formula & symmetry & functional & result \\
\hline
Mg3PdAu4 & P4/mmm, #123 & r2SCAN & Pd 4d orbital occupancy per atom 9.5; DOS-weighted average of E − E_F over occupied Pd 4d states -2.51 eV; Au 5d orbital occupancy per atom 9.8; DOS-weighted average of E − E_F over occupied Au 5d states -4.96 eV \\
Ba3Fe2PtO9 & P63mc, #186 & r2SCAN+U & Ba 5p orbital occupancy per atom 5.9; centre of gravity of the occupied Ba 5p states with respect to the top of the valence band -10.87 eV; Fe 3d orbital occupancy per atom 5.7; centre of gravity of the occupied Fe 3d states with respect to the top of the valence band -5.88 eV; Pt 5d orbital occupancy per atom 7.5; centre of gravity of the occupied Pt 5d states with respect to the top of the valence band -4.08 eV \\
La2RuAl & P63cm, #185 & r2SCAN & La 5d orbital occupancy per atom 2.3; DOS-weighted average of E − E_F over occupied La 5d states -1.84 eV; La 4f orbital occupancy per atom 0.2; DOS-weighted average of E − E_F over occupied La 4f states -1.39 eV; Ru 4d orbital occupancy per atom 7.4; DOS-weighted average of E − E_F over occupied Ru 4d states -1.89 eV \\
Sr2CaAlGe2 & Ibam, #72 & r2SCAN & Al 3p orbital occupancy per atom 2.1; DOS-weighted average of E − E_F over occupied Al 3p states -4.43 eV; Ge 4s orbital occupancy per atom 1.6; DOS-weighted average of E − E_F over occupied Ge 4s states -8.41 eV; Ge 4p orbital occupancy per atom 3.9; DOS-weighted average of E − E_F over occupied Ge 4p states -2.31 eV \\
Rb2CeSc2S6 & C2/m, #12 & r2SCAN+rVV10 & Rb 4p orbital occupancy per atom 6.0; centre of gravity of the occupied Rb 4p states with respect to the top of the valence band -10.05 eV; Ce 5d orbital occupancy per atom 2.2; Ce 4f orbital occupancy per atom 1.0; centre of gravity of the occupied Ce 4f states with respect to the top of the valence band -0.61 eV; Sc 3d orbital occupancy per atom 1.6 \\
CsK2Cu3As2 & R-3m, #166 & r2SCAN+rVV10 & Cs 5p orbital occupancy per atom 6.0; centre of gravity of the occupied Cs 5p states with respect to the top of the valence band -9.36 eV; K 3p orbital occupancy per atom 6.0; centre of gravity of the occupied K 3p states with respect to the top of the valence band -14.51 eV; Cu 3d orbital occupancy per atom 9.8; centre of gravity of the occupied Cu 3d states with respect to the top of the valence band -1.99 eV \\
CsAgGa2Cl8 & P-3 & r2SCAN+rVV10 & Cs 5p orbital occupancy per atom 6.0; centre of gravity of the occupied Cs 5p states with respect to the top of the valence band -6.69 eV; Ag 4d orbital occupancy per atom 9.9; centre of gravity of the occupied Ag 4d states with respect to the top of the valence band -1.37 eV; Ga 4s orbital occupancy per atom 0.9; centre of gravity of the occupied Ga 4s states with respect to the top of the valence band -8.50 eV \\
ScPtIn4 & Cmcm, #63 & r2SCAN & In 5p orbital occupancy per atom 2.1; DOS-weighted average of E − E_F over occupied In 5p states -3.65 eV \\
SrYZn4 & P6/mmm, #191 & r2SCAN & Y 4d orbital occupancy per atom 3.0; DOS-weighted average of E − E_F over occupied Y 4d states -1.83 eV; Zn 3d orbital occupancy per atom 10; DOS-weighted average of E − E_F over occupied Zn 3d states -7.14 eV \\
LaMg4Si2 & P42/mnm, #136 & r2SCAN & La 5d orbital occupancy per atom 2.5; DOS-weighted average of E − E_F over occupied La 5d states -2.19 eV; La 4f orbital occupancy per atom 0.2; DOS-weighted average of E − E_F over occupied La 4f states -1.59 eV; Si 3p orbital occupancy per atom 3.9; DOS-weighted average of E − E_F over occupied Si 3p states -2.65 eV \\
Sc3FeCo8 & R3m, #160 & r2SCAN & Sc 3d orbital occupancy per atom 2.0; DOS-weighted average of E − E_F over occupied Sc 3d states -2.36 eV; Fe 3d orbital occupancy per atom 6.6; DOS-weighted average of E − E_F over occupied Fe 3d states -3.35 eV; Co 3d orbital occupancy per atom 7.8; DOS-weighted average of E − E_F over occupied Co 3d states -2.66 eV \\
Mg3Rh2CuIn3 & P-62m, #189 & r2SCAN & Rh 4d orbital occupancy per atom 8.7; DOS-weighted average of E − E_F over occupied Rh 4d states -2.03 eV; Cu 3d orbital occupancy per atom 9.7; DOS-weighted average of E − E_F over occupied Cu 3d states -3.49 eV; In 5s orbital occupancy per atom 1.3; DOS-weighted average of E − E_F over occupied In 5s states -5.86 eV \\
C18H26N6O10 & P-1, #2 & r2SCAN+rVV10 & N 2p orbital occupancy per atom 3.3; centre of gravity of the occupied N 2p states with respect to the top of the valence band -5.29 eV \\
CaCr2O(PO4)2 & Pnma, #62 & r2SCAN+U & Cr 3d orbital occupancy per atom 4.0; centre of gravity of the occupied Cr 3d states with respect to the top of the valence band -2.79 eV; P 3p orbital occupancy per atom 1.0; centre of gravity of the occupied P 3p states with respect to the top of the valence band -6.78 eV; O 2p orbital occupancy per atom 5.1; centre of gravity of the occupied O 2p states with respect to the top of the valence band -4.40 eV \\
Rh7Zn5B3 & Pmma, #51 & r2SCAN & Rh 4d orbital occupancy per atom 8.5; DOS-weighted average of E − E_F over occupied Rh 4d states -2.88 eV; Zn 3d orbital occupancy per atom 10; DOS-weighted average of E − E_F over occupied Zn 3d states -7.24 eV; B 2p orbital occupancy per atom 2.4; DOS-weighted average of E − E_F over occupied B 2p states -4.77 eV \\
SrBiSb & Cmcm, #63 & r2SCAN+rVV10 & Bi 6s orbital occupancy per atom 1.9; DOS-weighted average of E − E_F over occupied Bi 6s states -10.58 eV; Bi 6p orbital occupancy per atom 3.6; DOS-weighted average of E − E_F over occupied Bi 6p states -2.10 eV; Sb 5s orbital occupancy per atom 1.8; DOS-weighted average of E − E_F over occupied Sb 5s states -9.40 eV \\
Ti2GeH & I4/mcm & r2SCAN & H 1s orbital occupancy per atom 1.2; DOS-weighted average of E − E_F over occupied H 1s states -6.41 eV \\
CaLaNi6Pt2B2 & P6/mmm & r2SCAN & Pt 5d orbital occupancy per atom 9.2; DOS-weighted average of E − E_F over occupied Pt 5d states -2.94 eV; B 2p orbital occupancy per atom 2.7; DOS-weighted average of E − E_F over occupied B 2p states -4.30 eV \\
Sr2SmCu2GaO7 & Ima2, #46 & r2SCAN+U & Sm 5d orbital occupancy per atom 1.3; centre of gravity of the occupied Sm 5d states with respect to the top of the valence band -3.27 eV; Cu 3d orbital occupancy per atom 9.2; centre of gravity of the occupied Cu 3d states with respect to the top of the valence band -3.72 eV; Ga 4s orbital occupancy per atom 0.5; centre of gravity of the occupied Ga 4s states with respect to the top of the valence band -5.57 eV \\
Cs3PbNp3S8 & R-3m, #166 & r2SCAN+rVV10 & Np 5f orbital occupancy per atom 4.0; DOS-weighted average of E − E_F over occupied Np 5f states -1.22 eV; S 3p orbital occupancy per atom 4.7; DOS-weighted average of E − E_F over occupied S 3p states -2.83 eV \\
potassium hypomanganate (K3MnO4) & P213, #198 & r2SCAN+U & K 3p orbital occupancy per atom 5.9; centre of gravity of the occupied K 3p states with respect to the top of the valence band -13.10 eV; Mn 3d orbital occupancy per atom 4.8; centre of gravity of the occupied Mn 3d states with respect to the top of the valence band -4.28 eV; O 2p orbital occupancy per atom 5.0; centre of gravity of the occupied O 2p states with respect to the top of the valence band -2.75 eV \\
CrFe4Ga & Imma, #74 & r2SCAN & Cr 3d orbital occupancy per atom 5.1; DOS-weighted average of E − E_F over occupied Cr 3d states -2.69 eV; Fe 3d orbital occupancy per atom 6.7; DOS-weighted average of E − E_F over occupied Fe 3d states -2.72 eV; Ga 4s orbital occupancy per atom 1.2; DOS-weighted average of E − E_F over occupied Ga 4s states -7.53 eV \\
Sr2InSbP & P21/m, #11 & r2SCAN+rVV10 & In 5s orbital occupancy per atom 1.3; DOS-weighted average of E − E_F over occupied In 5s states -5.91 eV; In 5p orbital occupancy per atom 2.1; Sb 5s orbital occupancy per atom 1.7; DOS-weighted average of E − E_F over occupied Sb 5s states -9.13 eV; Sb 5p orbital occupancy per atom 4.2 \\
Y2Pt4AlSn3 & P-4m2, #115 & r2SCAN & Y 4d orbital occupancy per atom 2.0; DOS-weighted average of E − E_F over occupied Y 4d states -2.40 eV; Pt 5d orbital occupancy per atom 9.1; DOS-weighted average of E − E_F over occupied Pt 5d states -3.74 eV; Al 3p orbital occupancy per atom 2.2; DOS-weighted average of E − E_F over occupied Al 3p states -3.59 eV \\